| Crystal | Case | Theory | Remark | Result |
|---|---|---|---|---|
| free-standing HfO2 slab (parent phase: antipolar orthorhombic Pbca, orientation: (011), cation layers: 3) | clean slab, indexed to a 10.0 × 5.2 × 5.0 Å bulk cell | r2SCAN+rVV10 | not checked against measurements; the film left that phase as it relaxed, and what it became depends on the search | mean cation Bader charge in cation layer 1 (counted from the surface, mean of both faces) 2.61 e; mean cation Bader charge in cation layer 2 (counted from the surface, mean of both faces) 2.57 e |
| a free-standing (100) film of 8 cation layers cut from tetragonal (P42/nmc) Hf0.5Zr0.5O2 | indexed on a 3.6 × 3.6 × 5.2 Å cell, Hf and Zr in alternate planes, with 1 × (O replaced by 2 F) on each face per 37 Å² cell | r2SCAN+rVV10 | not checked against measurements; it may have no barrier to the lower form; only metastable | mean cation Bader charge in cation layer 1 (counted from the surface, mean of both faces) 2.66 e; mean cation Bader charge in cation layer 2 (counted from the surface, mean of both faces) 2.68 e; mean cation Bader charge in cation layer 3 (counted from the surface, mean of both faces) 2.67 e; mean cation Bader charge in cation layer 4 (counted from the surface, mean of both faces) 2.68 e |
| unsupported (101) nanosheet comprising 8 cationic layers of orthorhombic Pca21-ZrO2 | spontaneous polarization along c, positive termination gains 1 F⁻ and negative termination gains 1 H⁺, both per 37 Å² | r2SCAN+rVV10 | not checked against measurements | mean cation Bader charge in cation layer 1 (counted from the polarization's positive face) 2.63 e; mean cation Bader charge in cation layer 2 (counted from the polarization's positive face) 2.67 e; mean cation Bader charge in cation layer 3 (counted from the polarization's positive face) 2.68 e; mean cation Bader charge in cation layer 4 (counted from the polarization's positive face) 2.68 e; mean cation Bader charge in cation layer 5 (counted from the polarization's positive face) 2.68 e; mean cation Bader charge in cation layer 6 (counted from the polarization's positive face) 2.68 e |